Calculated properties

Compound; Symmetry; Theory; Remark; Mixing enthalpy with respect to Fm-3m CaF2 and Fm-3m CaCl2 [meV atom⁻¹]
Ca4Cl5F3; P-43m, No. 215; r2SCAN meta-GGA; doubtful: it includes the strain energy of another functional's geometry; 190.5